According to PBEsol, a (010)-oriented surface of monoclinic VNb₅ (C2/m) (13.6 Å film) has a surface energy per unit area of 2.24 J/m^2.
According to HSE06, the (100) surface of Mg2InBi (Pmmn) (10.6 Å film) (remark: doubtful: it includes the strain energy of another functional's geometry) has a surface energy per unit area of 0.29 J/m^2.
At the PBEsol level, the (11-20) surface of HgMgTe2 (R3m) (9.2 Å film) shows a surface energy per unit area of 0.26 J/m^2.
At the r2SCAN level, a (110)-oriented surface of monoclinic FeCrSb₄ (P2/m) (11.1 Å film) shows a surface energy per unit area of 0.62 J/m^2.
According to PBEsol, a (10-10)-oriented surface of trigonal Zr₂HfC₃ (P-3m1) (11.4 Å film) has a surface energy per unit area of 4.01 J/m^2.
At the mBEEF level, a (0001)-oriented surface of rhombohedral Ni₂IrSc₄ (R-3m) (21.5 Å film) (remark: doubtful: it includes the strain energy of another functional's geometry) shows a surface energy per unit area of 0.99 J/m^2.
According to PET-MAD-S 1.6 (machine-learned potential), a (10-10)-oriented surface of trigonal BiCs₂F₆ (P-3m1) (5.6 Å film) has a surface energy per unit area of 0.23 J/m^2.
At the TM level, a (110)-oriented surface of orthorhombic ZrHfGe₂ (Pmc2₁) (9.4 Å film) (remark: doubtful: it includes the strain energy of another functional's geometry) shows a surface energy per unit area of 2.12 J/m^2.
According to MS1, the (010) surface of InGaAl3As5 (Cm) (8.1 Å film) (remark: doubtful: it includes the strain energy of another functional's geometry) has a surface energy per unit area of 0.71 J/m^2.
According to HSE06, a (100)-oriented surface of monoclinic Al₂Ga₂Mn₃ (C2/m) (8.1 Å film) (remark: doubtful: it includes the strain energy of another functional's geometry) has a surface energy per unit area of 1.30 J/m^2.
According to SOGGA, a (010)-oriented surface of orthorhombic SnAu₂SrSe₄ (I222) (11.8 Å film) (remark: doubtful: it includes the strain energy of another functional's geometry) has a surface energy per unit area of 0.37 J/m^2.
According to r2SCAN, a (110)-oriented surface of tetragonal Al₅Sc₄Ba (P4/mmm) (9.8 Å film) has a surface energy per unit area of 0.99 J/m^2.
According to BLYP, a (010)-oriented surface of monoclinic CuYCaTe₃ (P2₁/m) (8.4 Å film) (remark: doubtful: it includes the strain energy of another functional's geometry) has a surface energy per unit area of 0.42 J/m^2.
According to r²SCAN+rVV10, the (010) surface of Sc2NiAs (Amm2) (3.7 Å film) has a surface energy per unit area of 1.76 J/m^2.
According to r²SCAN+rVV10, a (010)-oriented surface of orthorhombic iron diantimonide (Pnnm) (16.1 Å film) (remark: doubtful: it includes the strain energy of another functional's geometry) has a surface energy per unit area of 0.98 J/m^2.
At the PET-MAD-S 1.6 (machine-learned potential) level, a (100)-oriented surface of orthorhombic Al₅As₃Sb₂ (Imm2) (8.3 Å film) shows a surface energy per unit area of 0.71 J/m^2.